Calculated properties

amorphous Al0.36Ge0.3Zr0.19La0.15O1.745
functional: r2SCAN with HSE06's shift
remark: a learned potential made the glass
theoretical optical gap E_opt from Tauc extrapolation: 5.28 eV
index of refraction at 633 nm: 1.877

amorphous Ta39Ba38Zr15Si8 oxide
functional: r2SCAN with HSE06's shift
remark: a learned potential made the glass
theoretical optical gap E_opt from Tauc extrapolation: 5.15 eV
index of refraction at 633 nm: 1.905

amorphous Al61Mg17Ge14Si8 oxide
functional: r2SCAN with HSE06's shift
remark: a learned potential made the glass
theoretical optical gap E_opt from Tauc extrapolation: 5.11 eV
index of refraction at 633 nm: 1.673

amorphous La64Hf16Al12Si8 oxynitride with 11% N
functional: r2SCAN with HSE06's shift
remark: a learned potential made the glass
theoretical optical gap E_opt from Tauc extrapolation: 4.17 eV
index of refraction at 633 nm: 2.062

amorphous Ge0.43Se0.4S0.17
functional: r2SCAN with HSE06's shift
remark: a learned potential made the glass; this method failed a lab check: Tauc gap, between like materials
theoretical optical gap E_opt from Tauc extrapolation: 1.16 eV

amorphous Zr45Sc29Ta19Mg7 oxide
functional: r2SCAN with HSE06's shift
remark: a learned potential made the glass
theoretical optical gap E_opt from Tauc extrapolation: 5.02 eV
index of refraction at 633 nm: 2.135

amorphous Ti0.67Nb0.25Si0.08O2.125
functional: r2SCAN with HSE06's shift
remark: a learned potential made the glass
theoretical optical gap E_opt from Tauc extrapolation: 4.04 eV
index of refraction at 633 nm: 2.257

amorphous Ta64Si28Hf8 oxide
functional: r2SCAN with HSE06's shift
remark: a learned potential made the glass
theoretical optical gap E_opt from Tauc extrapolation: 4.88 eV
index of refraction at 633 nm: 1.892

amorphous Ge0.22Si0.2Te0.51Se0.07
functional: r2SCAN with HSE06's shift
remark: a learned potential made the glass; this method failed a lab check: Tauc gap, between like materials
theoretical optical gap E_opt from Tauc extrapolation: 1.04 eV

amorphous Ta0.75Ge0.19Bi0.06O2.345
functional: r2SCAN with HSE06's shift
remark: a learned potential made the glass
theoretical optical gap E_opt from Tauc extrapolation: 4.66 eV
index of refraction at 633 nm: 2.013

amorphous Ge32Sb27Te27Se14
functional: r2SCAN with HSE06's shift
remark: a learned potential made the glass; this method failed a lab check: Tauc gap, between like materials
theoretical optical gap E_opt from Tauc extrapolation: 0.426 eV

amorphous Al0.55Si0.31Mg0.14O1.585
functional: r2SCAN with HSE06's shift
remark: a learned potential made the glass
theoretical optical gap E_opt from Tauc extrapolation: 5.84 eV
index of refraction at 633 nm: 1.596

amorphous Al56Si34Y10 oxide
functional: r2SCAN with HSE06's shift
remark: a learned potential made the glass
theoretical optical gap E_opt from Tauc extrapolation: 6.31 eV
index of refraction at 633 nm: 1.646

amorphous Zn50In31W19 oxide
functional: r2SCAN with HSE06's shift
remark: a learned potential made the glass
theoretical optical gap E_opt from Tauc extrapolation: 3.08 eV
index of refraction at 633 nm: 2.046

melt-quenched amorphous HfO2–BaO–ZrO2–SiO2 (62 mol% HfO2, 15 mol% BaO, 15 mol% ZrO2, 8 mol% SiO2)
functional: r2SCAN with HSE06's shift
remark: a learned potential made the glass
theoretical optical gap E_opt from Tauc extrapolation: 5.44 eV
index of refraction at 633 nm: 1.976

amorphous Si71Ca21Al8 oxide
functional: r2SCAN with HSE06's shift
remark: a learned potential made the glass
theoretical optical gap E_opt from Tauc extrapolation: 6.70 eV
index of refraction at 633 nm: 1.545

amorphous Ta0.72Zn0.13Ba0.08Hf0.07O2.15
functional: r2SCAN with HSE06's shift
remark: a learned potential made the glass
theoretical optical gap E_opt from Tauc extrapolation: 4.63 eV
index of refraction at 633 nm: 2.072

amorphous Hf0.7Al0.18Sc0.12O1.85
functional: r2SCAN with HSE06's shift
remark: a learned potential made the glass
theoretical optical gap E_opt from Tauc extrapolation: 5.59 eV
index of refraction at 633 nm: 2.050

amorphous Si78Zr12Al10 oxide
functional: r2SCAN with HSE06's shift
remark: a learned potential made the glass
theoretical optical gap E_opt from Tauc extrapolation: 5.86 eV
index of refraction at 633 nm: 1.546

amorphous Ta0.44Zr0.37Hf0.19O2.22
functional: r2SCAN with HSE06's shift
remark: a learned potential made the glass
theoretical optical gap E_opt from Tauc extrapolation: 4.94 eV
index of refraction at 633 nm: 2.096

amorphous La0.45Ti0.31W0.24O2.015
functional: r2SCAN with HSE06's shift
remark: a learned potential made the glass
theoretical optical gap E_opt from Tauc extrapolation: 4.37 eV
index of refraction at 633 nm: 2.102

amorphous Ge0.29Te0.31S0.4
functional: r2SCAN with HSE06's shift
remark: a learned potential made the glass; this method failed a lab check: Tauc gap, between like materials
theoretical optical gap E_opt from Tauc extrapolation: 1.08 eV

amorphous Hf48Al21Ge19Zr12 oxide
functional: r2SCAN with HSE06's shift
remark: a learned potential made the glass
theoretical optical gap E_opt from Tauc extrapolation: 5.36 eV
index of refraction at 633 nm: 1.996

amorphous Si0.85Y0.15O1.925
functional: r2SCAN with HSE06's shift
remark: a learned potential made the glass
theoretical optical gap E_opt from Tauc extrapolation: 6.73 eV
index of refraction at 633 nm: 1.549

amorphous HfBaOxNy (Hf:Ba = 68:32, O:N = 95:5)
functional: r2SCAN with HSE06's shift
remark: a learned potential made the glass
theoretical optical gap E_opt from Tauc extrapolation: 4.55 eV
index of refraction at 633 nm: 1.994

amorphous HfYOxNy (Hf:Y = 50:50, O:N = 54:46)
functional: r2SCAN with HSE06's shift
remark: a learned potential made the glass
theoretical optical gap E_opt from Tauc extrapolation: 3.19 eV
index of refraction at 633 nm: 2.354

amorphous YSiZrOxNy (Y:Si:Zr = 47:39:14, O:N = 95:5)
functional: r2SCAN with HSE06's shift
remark: a learned potential made the glass
theoretical optical gap E_opt from Tauc extrapolation: 5.00 eV
index of refraction at 633 nm: 1.857

amorphous Ge0.08Te0.09S0.83
functional: r2SCAN with HSE06's shift
remark: a learned potential made the glass; this method failed a lab check: Tauc gap, between like materials
theoretical optical gap E_opt from Tauc extrapolation: 1.81 eV

amorphous Al0.46Hf0.29Ta0.25O1.895
functional: r2SCAN with HSE06's shift
remark: a learned potential made the glass
theoretical optical gap E_opt from Tauc extrapolation: 4.85 eV
index of refraction at 633 nm: 1.943

amorphous SiBOxNy (Si:B = 80:20, O:N = 40:60)
functional: r2SCAN with HSE06's shift
remark: a learned potential made the glass
theoretical optical gap E_opt from Tauc extrapolation: 4.64 eV
index of refraction at 633 nm: 1.793

amorphous Ti0.68La0.18Nb0.14O1.98
functional: r2SCAN with HSE06's shift
remark: a learned potential made the glass
theoretical optical gap E_opt from Tauc extrapolation: 4.18 eV
index of refraction at 633 nm: 2.299

amorphous La0.81Al0.19O1.5
functional: r2SCAN with HSE06's shift
remark: a learned potential made the glass
theoretical optical gap E_opt from Tauc extrapolation: 5.11 eV
index of refraction at 633 nm: 2.019